Computed values

At the DFT-PBE level, HfSnO4 (I41/a, No. 88) (remark: doubtful: the cell and its end members may not have kept one structure) shows a mixing energy relative to HfO2 and SnO2 in the P42/nmc structure of -23.68 meV/atom.